First-principles data

When a Si dangling bond (backed by two Si and one Ge) with added F near the interface of SiO2 on Si0.5Ge0.5(001) strained to Si (0.8 Å deep in Si0.5Ge0.5, measured from interface 2) is calculated with HSE (remark: one site in one model; shallow levels aren't counted; a lower structure may be missing), the stable charge from the valence band maximum to the conduction band minimum of Si0.5Ge0.5 is 0.00 e.